Calculated properties

Compound & Symmetry & System & Functional & Remark & Result \\
\hline
HfZrO4 & Pc & Sc on Hf's site, polar orthorhombic phase, Hf and Zr in alternate (001) planes, charge +1, spin 1, about C1 symmetry, nucleus: O with 1 Sc at 2.15 Å, 1 Hf at 2.25 Å and 1 Zr at 2.27 Å, with the most spin, mean of 2 alike & PBEsol on HSE06 geometries & a lower, rearranged state exists & a$_{iso}$(¹⁷O) -11.1 MHz; axial component of the ¹⁷O hyperfine tensor, (A∥ − A$_{iso}$)/2 -40.1 MHz; quadrupolar coupling constant χ of oxygen-17 -8.20 MHz; net unpaired spin inside the atomic Voronoi polyhedron 0.561 electrons \\
amorphous In-Ga oxide (In:Ga = 1:1) & - & O atom (bonded to 3 Ga at 1.84 to 1.94 Å), defect-free, quenched sample 8 & LAK on r²SCAN geometries & such values missed their lab check; a learned potential made the glass & ¹⁷O quadrupolar coupling constant C_Q 4.37 MHz \\
amorphous indium-zinc oxide (2:1 In:Zn) & - & O atom (bonded to 4 In; 3.10 Å from the defect) at interstitial H (charge -1; as H on metal; nearest metals In at 1.8 Å, In at 2.1 Å, In at 2.4 Å, Zn at 3.0 Å and Zn at 3.1 Å) & DFT-r2SCAN & such values missed their lab check; a learned potential made the glass; usually not the lowest form at this charge & ¹⁷O quadrupolar coupling constant C_Q 2.41 MHz; η (EFG) 0.11 \\
monoclinic ZrO2 & P21/c & Hf on Zr's site next to interstitial O, charge -2, atom: Hf with 7 O at 2.04 to 2.33 Å, part of the defect & PBEsol ΔSCF on r²SCAN geometries & such values missed their lab check, which had only other elements; the frozen core may make Hf's shifts 10 to 20% too large & Hf 4f core-level binding energy shift relative to substitutional Hf on the Zr site in charge state 0 -0.35 eV \\
SiO$_2$ (amorphous, OH coverage 4.1 nm⁻²) & - & reaction O-H* + O-SiMe(OMe)2* → (O)2SiMe(OMe)* + MeOH (later ligand exchange; following O-H* + SiMe(OMe)3 → O-SiMe(OMe)2* + MeOH; the grafted Si is bonded to one O of the surface), 1.45 nm² supercell & RPBE//r²SCAN+rVV10 & r2SCAN+rVV10 missed its lab check on barriers; one patch of a glass that a learned potential made & E$_a$ 1.51 eV; ΔE‡_rev (adsorbed products → TS) 1.32 eV \\
reaction 5 MoH2Cp2(g) + 6 SiH2I2(g) → Mo5Si3(s) + 10 CpH(g) + 3 SiI4(g) + 6 H2(g) & - & - & CCSD(T) with measured sublimation enthalpies and rev-vdW-DF2's formation energy of the solid & - & Δ$_r$H(298 K) -4.09 eV \\
zircon (ZrSiO$_4$) & - & nitrogen replacing oxygen (NO), total magnetic moment 1 μB for q = +2 and 0 μB for q = +1, metastable configuration at q = +1 & HISS & one charge is never the lowest (negative U); the same atoms are lower as another defect; such values missed their lab check & vertical emission energy for radiative capture of an electron by the defect in charge state +2 3.90 eV; vertical absorption energy for exciting an electron from the defect at charge +1 to the conduction band 6.65 eV; vertical emission energy for radiative hole capture at charge state +1 0.77 eV; vertical photoionization energy for hole emission from charge state +2 3.51 eV \\
F adsorbed on clean Rh(100), coverage 27.9 nm⁻² & - & 1.15 nm² surface cell & RPBE//r²SCAN+rVV10 & a rebuilt layer, which a real surface needn't reach; its electronic state is in doubt; r2SCAN+rVV10 missed its lab check on level shifts; r2SCAN+rVV10's magnetism here may be an artefact & vacuum level relative to the Fermi level 6.44 eV; ΔWF vs. unmodified surface 1.52 eV \\
an Al vacancy near the interface of Si3N4 on the polar faces of Al0.25Ga0.75N & - & 3.2 Å into the Al0.25Ga0.75N from interface 1, the metal face, (0001), of Al0.25Ga0.75N against Si3N4, at a site bonded to 4 N & TASK & one site in one model; a broken-symmetry spin state; the same calculation in HSE06 missed its lab check & (+1/0) charge transition level above the VBM of Al$_{0.25}$Ga$_{0.75}$N 0.28 eV \\
zinc-blende GaP & F-43m & Ti on Ga's site, charge 0, spin 1/2, about D2 symmetry, nucleus: P with 4 Ga at 2.36 Å, 5.96 Å from the atom with the most spin, mean of 4 alike & DD-PBE0 on HSE06 geometries & the isotropic part lacks core polarization & isotropic ³¹P hyperfine coupling constant -1.84 MHz; ³¹P anisotropic hyperfine coupling constant b (A∥ = a + 2b) -0.50 MHz \\
amorphous gallium-zinc oxide (2:1 Ga:Zn) & - & O atom (bonded to 2 Ga and 1 Zn; 3.24 Å from the defect) at an O vacancy (charge 0; the missing O was bonded to 2 Ga and 1 Zn; nearest metals Ga at 1.4 Å, Ga at 1.5 Å, Zn at 2.1 Å, Zn at 3.1 Å and Ga at 3.1 Å) & LAK on r²SCAN geometries & such values missed their lab check; a learned potential made the glass & ¹⁷O quadrupolar coupling constant C_Q 4.85 MHz \\
hydroxyl-covered MgO(111) with a starting bridging OH coverage of 13.1 nm⁻², after HCl adsorption to 1.1 nm⁻² & - & 0.92 nm² surface cell & r²SCAN+rVV10 & - & mean Bader charge (added Cl held by hydrogen bonds alone) -0.78 e \\
p(2×2)-O on Ru(0001) at a quarter monolayer in hcp hollows & - & band of the bend of CH bonded to two C and Ru (the 2nd highest in wavenumber of 5 such; 2 modes per cell) at the reacting site after the step RuCp2 → C10H9Ru* + H* (RuCp2 dissociates at a C-H bond of a ring), cell area 1.0 nm² & r²SCAN+rVV10 & such values missed their lab check in r2SCAN+rVV10; the product may have lower forms & lowest harmonic frequency in the band 1264 cm-1; highest harmonic normal-mode frequency within the band 1270 cm-1 \\
layered hexagonal (held flat) GaN with Mg on 4.17% of the cation sites and Ta on 2.08% of the cation sites & - & stress-free, one quasi-random Ga45Mg2TaN48 cell & r²SCAN+rVV10 & - & effective coordination number of Ga 3.5; average bond length of Ga 1.942 Å; effective coordination number of Mg 4.0; average bond length of Mg 2.064 Å; effective coordination number of Ta 4.2; average bond length of Ta 1.981 Å \\
cleavage of the Mo–O bond by aqueous Cl⁻ in the MoO$_2$(OH)-OMoO$_2$OH cluster model of MoO$_3$ & - & explicit solvation by 3 further H2O, 1 mol dm⁻³ etchant, mechanism in which the metal first coordinates the new ligand & ωB97M-V/C-PCM//B3LYP-D4 & this method missed its lab check; the change with temperature is unreliable; the vibrations don't confirm a saddle; the metal has fewer neighbors than in many solids, so may react far more easily than its film; the metal may hold too few waters; ωB97M-V's barriers on metals are below measured ones; forms with a further bridge, which can be much lower, were left out & log10 of the per-bond transition state theory rate in s⁻¹ at 80 °C in 1 M etchant 4.6 \\
Si(111), with one F on each top Si atom & - & etch step Cl2(g) → Cl (on a further Si) + Cl (on a further Si), with the surface's Si-Si and Si-Si parted, and Si-F formed (the first reaction of Cl2 near the Si-Si back bond of (*Si)SiF3; once the site has reacted with 2 F2), 1.15 nm² cell & rev-vdW-DF2//r²SCAN+rVV10 & not checked against measurements; an adsorbed atom starts beneath the surface & E$_{ads}$ of the reactant (negative if bound) -0.18 eV \\
B on C's site with added H near the interface of SiO2 on the polar faces of 4H-SiC & - & 1.3 Å into the 4H-SiC from interface 1, the Si face, (0001), of 4H-SiC against SiO2 & DFT-r2SCAN & one site in one model; shallow levels aren't counted; its depth differs with its charge & stable charge state across the 4H-SiC band gap 0.00 e \\
Ta & Im-3m & randomly distributed substitutional Br on Ta sites, 3.0 defects per 100 lattice sites & DFT-PBEsol & - & crystal density 16.8 g/cm3; volume change relative to the perfect crystal with the same number of lattice sites (uncertainty at least 0.5 percentage points) 0.3 % \\
substitutional F on one S site with an adjacent S vacancy on the opposite side of free-standing monolayer 2H-WS$_2$ & - & - & DFT-HSE06 & the same atoms are lower as another defect; not checked against measurements & E$_{form}$ (neutral) relative to the isolated F$_2$ molecule and α-S 2.97 eV \\
rearranged form of bare monoclinic HfO2(001), then modified (added HCl: 0.9 per nm²) & - & recoil ejection of HfCl from the surface, HfCl incl. shared ligands, outward surface-normal kick, 5 Hf-O, 1 Cl-Hf surface bonds, Hf 1.97 Å below the top atom, 1.06 nm² cell, 0 K & DFT-r2SCAN & not checked against measurements & single-point removal energy of neutral HfCl with no geometry optimization 20.93 eV \\
reaction [CH3][N]1[Si]2[N]([CH3])[C]12[CH3]* → cyclo[C(CH3)N(CH3)SiN(CH3)]* on Ni/Si-terminated NiSi(010) (axes b < a < c) & - & - & RPBE//rev-vdW-DF2 & not checked against measurements & Δ$_r$E for separately adsorbed species 0.86 eV \\
the aqueous cleavage of the Zn-O bond of Zn(OH)(H2O)2-OGa(OH)2(H2O) (a cluster model of an oxide of In, Ga, Zn or Sn, such as IGZO or ITO) by HF & - & 3 further explicit waters, etchant at 1 mol/L, a path on which the metal first binds the new group & PBE0-D3(BJ)/SMD//B3LYP-D4 & this method missed its lab check; the change with temperature is unreliable; the metal has fewer neighbors than in many solids, so may react far more easily than its film; the metal may hold too few waters; ωB97M-V's barriers on metals are below measured ones; forms with a further bridge, which can be much lower, were left out & log10 of the per-bond transition state theory rate in s⁻¹ at 80 °C in 1 M etchant 8.0 \\
hydroxylated wurtzite ZnO(0001) (5.6 bridging OH/nm²) & - & O atom (in C3H9O3Sn; bonded to C and Sn; one of 2 alike) of the adsorbed product of the step O-H* + Sn(OMe)4 → O-Sn(OMe)3* + MeOH, at a coverage of 0.92/nm² & r²SCAN ΔSCF on r²SCAN+rVV10 geometries & its lab check passed, but had no case like this; the slab has an unscreened polarization field; the product may have lower forms & O 1s final-state shift vs. the substrate line 0.98 eV \\
gaseous NbCl5(NCMe)⁻ & - & doublet, in loosely held pieces, anion of: (acetonitrile)pentachloroniobium & ωB97X-D3(BJ) & - & Nb partial atomic charge (Hirshfeld) 0.57 e; least positive chlorine partial atomic charge (Hirshfeld) -0.36 e; maximum Hirshfeld atomic charge q$_{max}$(Cl) -0.24 e; unpaired spin population on niobium from Hirshfeld analysis 0.81; minimum Hirshfeld spin population on any Cl atom 0.00; highest Cl Hirshfeld spin population 0.06 \\